DFT results

* bare W(110), reaction Hf(NMe2)4 → C8H23HfN4* + H* (by C-H scission; Hf(NMe2)4 = tetrakis(dimethylamido)hafnium) at a full inhibitor layer of C6H6 (bound by C6H6 → C6H5* + ½ H2; 2.7 per nm²), less one molecule per cell,, 1.48 nm² cell: r2SCAN+rVV10 transition-state C–H distance (reacting atoms) 1.43 angstrom, transition-state H–W distance (reacting atoms) 1.82 angstrom, transition-state C–W distance (reacting atoms) 2.40 angstrom
* gaseous AlMe(NEtMe), name: (ethylmethylamido)(methyl)aluminium: binary-encounter-Bethe (BEB) theory on Hartree-Fock orbitals with an ωB97M-V threshold (remark: not checked against measurements) total EI cross section (8 eV) 0.261 Å², total EI cross section (10 eV) 0.832 Å², total EI cross section (12 eV) 1.55 Å², total EI cross section (15 eV) 3.06 Å², total EI cross section (20 eV) 6.76 Å², total EI cross section (30 eV) 11.9 Å²
* amorphous InGaZnO4 surface at a coverage of 6.9 OH per nm², Si atom (bonded to H and 3 Cl, and to O of the surface) of intact adsorbed SiHCl3, surface concentration Γ = 0.86 nm⁻²: HSE06 ΔSCF on r2SCAN+rVV10 geometries (remark: not checked against measurements; one small patch, and a learned potential made the glass; the surface is metastable, as it has a lower form; at best metastable, as a reacted form is lower; a bond of the surface opens) Si 2p3/2 BE relative to that of Si coordinated to H and 3 Cl in SiHCl3 vapor -2.17 eV
* transition state in the aqueous cleavage of the Si-Si bond of Si(SiH3)(OH)2-SiH3 (a cluster model of silicon) by acid hydrolysis with H3O⁺, 3 further explicit waters, etchant at 1 mol/L, direct path with no adduct; at this point: Si-O forms, Si-Si breaks and 3 H transfers: ωB97M-V/SMD//B3LYP-D4 Wiberg bond index of the Si–Si bond to the leaving group 0.19, net atomic charge of the silicon centre from intrinsic atomic orbitals 1.46 e, IAO atomic charge on the departing Si atom -0.26 e, Wiberg bond index (WBI) for the incipient Si–O bond 0.64
* hydrolysis of the B–F bond in [B(OH)3–F]⁻ by H2O in aqueous solution, 3 further explicit waters, in pure water, dissociative path: DLPNO-CCSD(T)/CBS//B3LYP-D4 plus ωB97M-V/SMD solvation (remark: this method missed its lab check) Gibbs free energy of the reactant complex relative to the separated reactants at 25 °C 10.8 kJ/mol, Gibbs energy of the first transition state relative to the separated reactants (B-F breaks, 25 °C) 40.6 kJ/mol, relative Gibbs free energy of the intermediate at 25 °C (bond broken and not replaced, separated reactants = 0) 9.5 kJ/mol, G_rel(TS2) at 25 °C (B–O bond making, isolated reactants = 0) 47.8 kJ/mol, Gibbs free energy change from the separated reactants to the product complex at 25 °C 41.9 kJ/mol
* zinc-blende Si0.5Ge0.5, Se substitutional on Si (Se_Si), alloy with ordered site occupancy, spin-only moment 1 μ_B at charge state +1, 0 μ_B at charge state 0: DD-r2SCAN (remark: such barriers missed their lab check, and real ones can be far lower) Marcus-theory energy barrier to electron capture, initial charge +1 1.05 eV
* m-HfO2, Re substitutional on Hf (Re_Hf), net spin moment: 1 μB for charge +2, 2 μB for charge +1: DD-r2SCAN (remark: such values missed their lab check) emission linewidth at 0 K for electron capture by the +2 charge state 0.55 eV
* amorphous SiO2 surface with 4.1 OH nm⁻², etch step (*O)2SiF2 + HF(g) + H2O(g) → (*O)SiF3 + *OH + H2O(g) (HF breaking the Si-O back bond, with H2O as the proton's relay; once the site has reacted with 1 HF), initial bond lengths at one Si site: Si–F 1.57 and 1.58 Å, Si–O 1.59 and 1.61 Å, cell area 1.45 nm²: r2SCAN+rVV10 (remark: one patch of a glass that a learned potential made; one site of one small amorphous model; the surface is metastable, as it has a lower form) ZPVE correction to the activation barrier from the adsorbed state 0.01 eV, ZPE correction to the transition-state energy (vs. separated reactants) 0.16 eV, zero-point correction to the joint adsorption energy of both molecules before they react 0.16 eV, reaction ZPE change, ΔZPE_rxn (separated products minus separated reactants) 0.09 eV
* Rh (Fm-3m), substitutional Co atom (Co_Rh): RPBE on r2SCAN geometries (remark: not checked against measurements) heat of solution of Co from bulk cobalt 0.24 eV
* gaseous Ga(NH3), name: amminegallium: ωB97M-V//ωB97X-D3(BJ) spin multiplicity of the ground state 2
* the reaction CF2C(O)CC(CF3)O* → CF3C(O)CC(CF)O* + F* on Cu(111): rev-vdW-DF2 C-F bond length in the transition state (breaking bond) 2.04 angstrom, magnitude of the imaginary frequency at the transition state in the rigid-slab approximation 212 cm^-1, transition-state net Bader charge of the adsorbate -1.61 e, ΔZPE‡ (forward) -0.07 eV
* NiCo2S4 (Fd-3m), r2SCAN structure: HSE Sharvin conductance per unit area through the (001) plane 0.349 ×10¹⁵ S/m², Sharvin conductance per unit area through the (110) plane 0.379 ×10¹⁵ S/m², Sharvin conductance per unit area through the (111) plane 0.393 ×10¹⁵ S/m²